Simulation summary

Within r2SCAN, interstitial Mg in wurtzite AlN (P63mc) (charge +2) is found to have a Mg–N interatomic distance (3 closest N neighbours) of 2.00 angstrom, a harmonic magnesium–nitrogen stretch constant for the 3 closest nitrogen atoms of 6.3 eV/Å², a d(Mg–N) for the 4th–6th nearest N atoms of 2.27 angstrom, a radial spring constant between magnesium and the 4th to 6th closest nitrogen atoms of -0.5 eV/Å², a Mg–Al interatomic distance (3 closest Al neighbours) of 2.28 angstrom and a harmonic magnesium–aluminum stretch constant for the 3 closest aluminum atoms of 10.5 eV/Å².